Computed values

Compound & Functional & Grain boundary formation energy [J/m^2] & Volume expansion per unit boundary area [Å] \\
\hline
(0001) twist grain boundary (Σ7) of pure Ru & PET-MAD (a learned potential) & 1.09 & 0.130 \\
Cu Σ3(112) grain boundary (structure 2) & PET-MAD (a learned potential) & 1.04 & 0.289 \\
Rh Σ11(332) grain boundary & PET-MAD (a learned potential) & 1.08 & 0.223 \\